rev-vdW-DF2 run on reaction Ru(PhEt)(chd)* + O* → Ru(cyclo[C(CHCH3)CHCHCHCHCH])(chd)* + OH* on Ru(10-11), PhEt: ethylbenzene, chd: 1,3-cyclohexadiene (remark: this method missed its lab check) finished: ΔE‡ from the separately adsorbed reactants = 1.62 eV
rev-vdW-DF2 run on cyclo[CCCHCHCHCH]* + O* → cyclo[CCCCHCHCH]* + OH* on Mo(321) (remark: this method missed its lab check; the barrier may be too low, as DFT didn't follow the whole path) finished: ΔE‡ from the separately adsorbed reactants = 1.64 eV